DFT results

Within DFT (r2SCAN), rhombohedral Ga2Al2BP5 in R3m (ε_biax = +1.5% in the (10-10) plane) (remark: doubtful) is found to have a relative permittivity ε_r (electronic contribution, averaged over directions) of 8.780 and a static refractive index n(0) averaged over directions of 2.963.

Within HLE16, tetragonal Al3AsSb2 in I-4m2 is found to have a relative permittivity ε_r (electronic contribution, averaged over directions) of 9.341 and a static refractive index n(0) averaged over directions of 3.056.

Within DFT (r2SCAN), monoclinic K2AcAlSe4 in P2/m (remark: doubtful) is found to have a relative permittivity ε_r (electronic contribution, averaged over directions) of 5.251 and a static refractive index n(0) averaged over directions of 2.292.

Within DFT (PBEsol), Sr2TaNbF14 in Pm is found to have a relative permittivity ε_r (electronic contribution, averaged over directions) of 2.559 and a static refractive index n(0) averaged over directions of 1.600.

Within r2SCAN+D3(BJ), triclinic Bi4O7 in P-1 (ε_biax = +2% in the (001) plane) is found to have a relative permittivity ε_r (electronic contribution, averaged over directions) of 6.017 and a static refractive index n(0) averaged over directions of 2.453.

CsVOBrCl3 in P1 was studied in DFT (r2SCAN) (remark: doubtful), where its relative permittivity ε_r (electronic contribution, averaged over directions) equals 3.268 and its static refractive index n(0) averaged over directions equals 1.808.

Within DFT (PBEsol), monoclinic ordered In0.5AlGa0.5O3 in Cm is found to have a relative permittivity ε_r (electronic contribution, averaged over directions) of 3.772 and a static refractive index n(0) averaged over directions of 1.942.

rhombohedral Ra4As3PH4 in R3m was studied in DFT (PBEsol) (remark: doubtful), where its relative permittivity ε_r (electronic contribution, averaged over directions) equals 7.578 and its static refractive index n(0) averaged over directions equals 2.753.

Within DFT (PBEsol), monoclinic BeMg3Te2S2 in Cm is found to have a relative permittivity ε_r (electronic contribution, averaged over directions) of 5.515 and a static refractive index n(0) averaged over directions of 2.349.

Within r2SCAN+D3(BJ), rhombohedral BaSr2W2O9 in R3m is found to have a relative permittivity ε_r (electronic contribution, averaged over directions) of 4.436, a static refractive index n(0) averaged over directions of 2.106 and an optical birefringence (extraordinary minus ordinary) of -0.121.

tetragonal B2PAs in I-42d (-4.5% axial strain in the [110] direction) was studied in EV93 (remark: doubtful), where its relative permittivity ε_r (electronic contribution, averaged over directions) equals 9.447 and its static refractive index n(0) averaged over directions equals 3.074.

As measured, BiVO4 (phase not stated) has a refractive index of 2.45 (at 670 nm, mean index). Within DFT (PBEsol), tetragonal scheelite BiVO4 in I41/a is found to have a relative permittivity ε_r (electronic contribution, averaged over directions) of 7.199, a static refractive index n(0) averaged over directions of 2.683 and an optical birefringence (extraordinary minus ordinary) of -0.223.